At the optB86b-vdW on r2SCAN geometries level, In solute in Ti5Si3 (titanium silicide) (space group P6_3/mcm) (chemical potentials bounded by the elemental phases or spontaneous vacancy formation, competing compounds not considered) (remark: the same calculation in r2SCAN missed its lab check; this route is in doubt) shows an activation energy for Ti-vacancy-mediated diffusion at equilibrium under Ti-rich conditions, referenced to the most stable site of 6.81 eV and an activation energy for Ti-vacancy-mediated diffusion at equilibrium under Si-rich conditions, referenced to the most stable site of 3.93 eV.
At the r2SCAN level, Bi solute in TiC (titanium carbide) (space group Fm-3m) (chemical potentials bounded by the elemental phases or spontaneous vacancy formation, competing compounds not considered) (remark: this method missed its lab check; this route is in doubt) shows an activation energy for Ti-vacancy-mediated diffusion at equilibrium under Ti-rich conditions, referenced to the most stable site of 8.46 eV and an activation energy for Ti-vacancy-mediated diffusion at equilibrium under C-rich conditions, referenced to the most stable site of 6.76 eV.